Q: What does ωB97M-V/SMD//B3LYP-D4 with no outer waters and a literature proton hydration energy give for the aqueous equilibrium [TiO(H2O)5]²⁺ + Cl⁻ + H⁺ ⇌ [TiCl(OH)(H2O)4]²⁺ + H2O (remark: not checked against measurements, and ωB97M-V/SMD's mean absolute error on binding constants is 8.1 log units)?
A: The base-10 logarithm of the equilibrium constant at 25 °C is -3.7 and the standard reaction free energy ΔG° at 25 °C is 21.0 kJ mol⁻¹.

Task: estimate the HSE06 (partly with r²SCAN force constants) + T-matrix and Boltzmann transport result for Ni at an interstitial site (Niᵢ) in 3C-SiC (neutral, 1e20 defects/cm³) (remark: the same calculation in r2SCAN missed its lab check).
Answer: mean phonon-defect scattering rate τ⁻¹ at a frequency of 2 THz 0.51 ns⁻¹, mean phonon-defect scattering rate τ⁻¹ at a frequency of 3 THz 4.8 ns⁻¹, mean phonon-defect scattering rate τ⁻¹ at a frequency of 4 THz 55 ns⁻¹, mean phonon-defect scattering rate τ⁻¹ at a frequency of 6 THz 130 ns⁻¹, mean phonon-defect scattering rate τ⁻¹ at a frequency of 8 THz 59 ns⁻¹ and mean phonon-defect scattering rate τ⁻¹ at a frequency of 12 THz 47 ns⁻¹

Q: What does RPBE on rescaled PBEsol geometries give for the step running along [01̄1] that results from misorientation towards (100) on the (211) surface of Mo (No. 229) (unreconstructed, one layer high) (remark: the same calculation in r2SCAN+rVV10 missed its lab check; not converged with the slab's thickness or the k-mesh; depends on the convention for the terraces' area, here their perpendicular projection)?
A: The edge energy per length divided by that of the step parallel to [1̄11] is 1.43.

Q: What does transition-state theory on ωB97M-V//r²SCAN+rVV10 give for the reaction Si-H* + HfCp2Cl2 → Si-Cl* + HfH(C5H5)2Cl (HfCp2Cl2 = dichlorobis(cyclopentadienyl)hafnium) on Si(100)-(2×1), with one H on each dimer atom (1.18 nm² cell, gas at 10 Pa) (remark: not checked against measurements)?
A: The 250 °C desorption rate constant of the gaseous product, as log10(k/s⁻¹) is 12.9.

Task: estimate the LDA result for As-doped wurtzite Al₀.₆₇Sc₀.₃₃N (2.08% anion substitution) (stress-free, one quasi-random Al32Sc16N47As cell) (remark: the same calculation in r2SCAN+rVV10 missed its lab check).
Answer: ε_∞ perpendicular to c 5.52 and ion-clamped dielectric constant parallel to c 5.89

Q: What does RPBE//r²SCAN+rVV10 give for the reaction O-Hf(C5H5)(NMe2)2* + H → O-Hf(C5H5)(NMe2)* + HNMe2 (ligand's removal by a hydrogen atom; following O-H* + HfCp(NMe2)3 → O-Hf(C5H5)(NMe2)2* + HNMe2; the grafted Hf is bonded to one O of the surface) on α-cristobalite SiO₂(101) with 4.9 single Si-OH groups per nm² (1.63 nm² cell) (remark: not checked against measurements; the surface has already gained unpaired spins)?
A: The ΔE‡ (from the adsorbed state) is 0.16 eV.

Q: What does r²SCAN+rVV10 give for a full inhibitor layer of (dimethylamino)trimethylsilane (bound by SiMe3(NMe2) + H* → SiC3H9* + C2H7N) on a-Si₂N₂O with NH₂, OH and NH surface densities of 1.7, 3.4 and 3.4 nm⁻² (1.18 nm² cell, 2.5 molecules per nm²) (remark: this method missed its lab check on layers' densities and losses; one patch of a glass that a learned potential made; the slab has a lower form)?
A: The mean energy of reaction per molecule is -0.77 eV and the reaction energy of putting back the most weakly held molecule is -0.56 eV.

Q: What does r²SCAN + dilute-defect thermodynamics give for the Al self-interstitial (Alᵢ) in AuAl₂ (No. 225) (remark: not checked against measurements)?
A: The E_f,eff (low T, stoichiometric composition) is 1.47 eV.